Calculated properties

Zr4Ag3 (I4/mmm, #139) by r²SCAN -> worst-axis ρ0λ 31.6 ×10⁻¹⁶ Ω m²
La3Ga2Ge3 (Cmcm, #63) by r²SCAN -> shear modulus 45.5 GPa, E-modulus 113 GPa, Poisson's ratio σ 0.24, crystallographic density Dx 6.66 g/cm³, hydrostatic bulk modulus 71.0 GPa, universal elastic anisotropy index 0.03
Pd6BeSb2 (P-62m, #189) by r²SCAN -> DOS(EF) (with SOC) 0.26 per eV per atom
La2Pd6Si3 (P-62m, #189) by r²SCAN -> worst-axis ρ0λ 23.3 ×10⁻¹⁶ Ω m²
Hf2MnSi2 (C2/m, #12) by r²SCAN (remark: metallic, and in good metals electrons carry most of the heat) -> K/μ 1.47, vl 5.28 km s⁻¹, shear sound velocity 3.15 km s⁻¹, mean acoustic wave velocity 3.49 km s⁻¹, Debye temperature TD 411 K, minimum lattice thermal conductivity 1.0 W/mK
Ti2Fe2CoIrGa2 (P-4m2, #115) by r²SCAN -> plasma energy 0.67 eV, Fermi velocity vF (rms) 2.11 ×10⁵ m/s, λ × ρ0 261 ×10⁻¹⁶ Ω m², smallest intraband plasma frequency 0.64 eV, largest principal plasma frequency 0.69 eV, ρλ along the most favorable axis 240 ×10⁻¹⁶ Ω m²
elpasolite Cs2LiCeBr6 by HSE -> calculated band gap 4.80 eV
Sc3PdAl12 (P4/mmm, #123) by r²SCAN -> worst-axis ρ0λ 32.6 ×10⁻¹⁶ Ω m²